Computed values

Crystal	Case	Theory	Remark	Bond length O-Ga [Å]	Bond length O-C (to the adsorbate) [Å]
bare amorphous InGaZnO4	surface O atom (bonded to Ga, and to C of the adsorbate; level with the adsorbate-free surface's top heavy atom) beside intact adsorbed hexafluoroacetylacetone (enol), coverage 0.86 per nm²	r2SCAN+rVV10	one small patch, and a learned potential made the glass; at best metastable, as a reacted form is lower; a bond of the surface opens	1.84	1.35